Computed values

Within r²SCAN, MnFe3Al4 [P4/mmm, #123] (no spin) is found to have a formation energy of -0.01 eV per atom.

Within r²SCAN, Ta2MoOs [Fm-3m, #225] is found to have a formation energy of -0.45 eV per atom.

Ba2SrTi2O7 [I4/mmm, #139] was studied in r²SCAN, where its formation energy equals -3.35 eV per atom.

Within r²SCAN+U, Sr2VO3 [P-3m1, #164] is found to have a formation energy of -2.66 eV per atom.

BiF3 [P321, #150] (no spin) was studied in r²SCAN0, where its formation energy equals -2.60 eV per atom. In experiments on BiF3 (phase not stated), the formation enthalpy is -900 kJ/mol (298 K).

Within r²SCAN+rVV10, Sc5S7 [C2/m] is found to have a formation energy of -2.19 eV per atom.

LaCu5Si3 [Cmcm, #63] was studied in r²SCAN, where its formation energy equals -0.35 eV per atom.

Ag2HgSiO4 [Fmm2, #42] was studied in r²SCAN, where its formation energy equals -1.22 eV per atom.

Ba7Cu24ScO32 [Cm, #8] was studied in r²SCAN+U, where its formation energy equals -1.35 eV per atom.

Within r²SCAN, Ca3Ni2Ge3 [Cmcm, #63] is found to have a formation energy of -0.60 eV per atom.

Sc2VAl3 [R-3m, #166] was studied in r²SCAN, where its formation energy equals -0.47 eV per atom.

Within r²SCAN, Mn5Al [Cmmm, #65] is found to have a formation energy of -0.10 eV per atom.

Within r²SCAN+rVV10, Sc7As2Te2 [Imm2, #44] is found to have a formation energy of -1.09 eV per atom.

Sr7PbTi12O32 [Cm] was studied in HSE, where its formation energy equals -3.15 eV per atom.

Within r²SCANh, Si2Te [Cmcm] is found to have a formation energy of -0.02 eV per atom.

Within GGA-PBEsol, CeB2C2 [P4/mbm, #127] is found to have a formation energy of -0.44 eV per atom.

InSbS2 [P2_1/m, #11] was studied in r²SCAN+rVV10, where its formation energy equals -0.52 eV per atom.

Gd3NbO7 [Cmcm, #63] was studied in r²SCAN+rVV10, where its formation energy equals -3.63 eV per atom.

Ti2PbC MAX phase (no spin) was studied in r²SCAN, where its formation energy equals -0.68 eV per atom.

Within r²SCAN, SrTh3N4 [P63/mmc] (no spin) is found to have a formation energy of -1.61 eV per atom.

Within r²SCAN, Ti16SiC8As7 [P-6m2] is found to have a formation energy of -0.98 eV per atom.

Sr5Bi3O12 [P-1, #2] was studied in r²SCAN, where its formation energy equals -2.15 eV per atom.

Cs3Ca2Cl7 [I4/mmm, #139] was studied in r²SCAN+rVV10, where its formation energy equals -2.63 eV per atom.

CeTe2S [Cmcm, #63] was studied in r²SCAN+rVV10, where its formation energy equals -1.40 eV per atom.

Within r²SCAN+rVV10, Cs2S2 [Immm, #71] is found to have a formation energy of -1.15 eV per atom.

Ca2CdSbP [Cmc21] was studied in r²SCAN, where its formation energy equals -1.01 eV per atom.

Within r²SCAN+rVV10, Sc2TaN3 [Pnma, #62] is found to have a formation energy of -1.97 eV per atom.

Within r²SCAN, LaHf2F11 [Ibam, #72] is found to have a formation energy of -4.19 eV per atom.

LiPt2Bi4 [R-3m] was studied in r²SCAN+D4, where its formation energy equals -0.33 eV per atom.

Within r²SCAN, Mg2InTaO6 [R3, #146] is found to have a formation energy of -2.74 eV per atom.

Within r²SCAN, Pd4SnAs [Pnma, #62] is found to have a formation energy of -0.46 eV per atom.

Within r²SCAN, Nb2CuAl3 [R-3m] is found to have a formation energy of -0.49 eV per atom.